[DFT-r2SCAN] Ni2GeO4 in Fd-3m, Pb substituting for Ge, 1 in 4: unit cell dimension a = 8.343 Å, mean dopant-site bond length (CN = 4) = 2.075 Å, relative change in mean atomic volume = 4.472 %
[LDA+U] KMnCl3 in I4/mcm: max. atomic spin moment m_s = 4.562 μB [experimental value: KMnCl3 (α, Pnma): ordered moment = 4.6 μB (for Mn)]
[r²SCAN+SOC] Ir3Ru3V2 in #187, Ir-site Pt, 1 in 9: density of states N(E) averaged over approximately E_F ± 0.4 eV = 0.981 states/eV per atom
[MS-PBEl] LaO3Y in #187, neutral La vacancy defect, 30-atom cell: calculated largest energy gap near the Fermi level = 2.721 eV, calculated energy of the lowest unoccupied state relative to the highest occupied state = 0.000 eV